Calculated properties

| Compound | Space group | Theory | Remark | Result |
|---|---|---|---|---|
| tetragonal Ti2W | I4/mmm | r²SCAN | - | density 9.339 g/cm^3; average nearest-neighbour interatomic distance 2.707 Å; cell parameter a 3.223 Å; c 9.570 Å; avg. NN distance at the Ti site (14 neighbors) 2.982 Å |
| trigonal ZrTi3B2S2 | P3m1 | PBEsol | - | lowest optical-branch frequency at the BZ center (negative for an imaginary mode) 135.2 1/cm; e-ph resistivity at 300 K (I ∥ ab) 22.97 μΩ·cm; phonon-limited resistivity along the c axis at 300 K 76.48 μΩ·cm; λ 0.404; electron MFP at 300 K 4.557 nm |
| monoclinic Ga2AlInP4 | Cm | PBEsol | doubtful | static dielectric constant κ 14 |
| cubic IrPdSi | F-43m | PET-OMat-S (machine-learned potential) | - | polycrystalline P-wave velocity 5.071 km s⁻¹; polycrystalline transverse sound velocity 2.532 km s⁻¹; Debye temperature (elastic) 341.6 K |